First-principles data

With LDA, we obtain for Bi2RuFeO6 (#123) (at 20 GPa) a total magnetic moment per atom of 0.4 μ_B/atom. With AM05+SOC, we obtain for Sc2CrNi9 (#123) a total magnetic moment per atom of 0.1 μ_B/atom. Calculations on Mo2Ag2NiAl3 (#99) with PBEsol yield a total magnetic moment per atom of 0.1 μ_B/atom. Calculations on USn2 (Cmmm) with HSE06 yield a total magnetic moment per atom of 1.0 μ_B/atom.